Computed values

We ran HSE06@PBE on Li6Hf2O7 (space group C2/c) (+3% biaxial strain in the (001) plane) and found that its computed band gap is 5.83 eV.
We ran PW91 on HfTaNb2Si4 (space group Pmmm) (at 5 GPa) and found that its computed band gap is 0.00 eV.